Simulation summary

SrLi2SiTe4 (I-42m), +0.8% biaxial strain in the (001) plane / MACE-MPA-0 (machine-learned potential) / lowest optical phonon at the zone centre (negative if imaginary): 38.17 cm⁻¹
tetragonal LaSb2O4I (P4/mmm) / HSE06 / electron effective mass: 0.22 electron masses
Al3PSb2 (Imm2) / DD-r2SCANH / calculated smallest direct gap: 1.563 eV
RhNi3Zn4 (P4/mmm) / HSE06 / elastic constant C33: 228.5 GPa / elastic constant C44: 112.0 GPa / Poisson's ratio (Hill average): 0.295 / longitudinal speed of sound in a polycrystal: 5.357 km/s / transverse speed of sound in a polycrystal: 2.889 km/s / elastic Debye temperature: 416.6 K
triclinic Ga2SnSi3O11 (P1) / r2SCAN+D3(BJ) / electron effective mass: 0.59 electron masses
rhombohedral magnesium mercury zinc telluride MgHg2Zn2Te5 (R3m) / MGGAC / calculated smallest direct gap: 1.526 eV
RbC (Immm) / DD-r2SCANH / calculated band gap: 6.3 eV
hexagonal intermetallic InCu3 (P-6m2) / LDA / formation energy: 0.2 eV per atom
rhombohedral cesium gold phosphide Cs3Au3P2 (R-3m) / PET-OMat-S (machine-learned potential) / shear modulus (Hill average): 4.24 GPa / Young's modulus (Hill average): 11.84 GPa / elastic constant C11: 24.32 GPa / elastic constant C12: 13.69 GPa / elastic constant C13: 13.30 GPa / elastic constant C33: 48.29 GPa
trigonal AlPGeS (P3m1) / HSE06+D3 / lowest optical phonon at the zone centre (negative if imaginary): 82.50 cm⁻¹
tetragonal Ca2MgNP (P4/mmm) / r2SCAN (remark: without LO-TO splitting) / highest zone-center phonon: 590 cm⁻¹
tetragonal intermetallic Zr4Au3In (P4/mmm) / optB88-vdW / density of states within about 0.2 eV of the Fermi level: 1.016 states/eV per atom